First-principles data

dimerized Si(100)-(2×1) slab with one Si–NH2 and one Si–H bond per dimer (all Si–NH2 on the same side of the row), band of the antisymmetric N-H stretch of NH2 bonded to Si (the higher in wavenumber of 2 such; one mode per cell) at the reacting site after the step N-H* + MoO2Cl2 → N-MoO2Cl* + HCl, computational cell 1.2 nm² in area by PBEsol (remark: the product may have lower forms) -> mean length of the stretching bonds 1.021 Å
amorphous SiO2 surface model (OH coverage = 4.1 nm⁻²), band of the antisymmetric Si-O stretch of O bonded to two Si (one mode per cell) at the reacting site after the step O-H* + SiMe3Cl → O-SiMe3* + HCl, computational cell 1.5 nm² in area by PBEsol (remark: one small patch, and a learned potential made the glass; the product may have lower forms) -> mean length of the stretching bonds 1.624 Å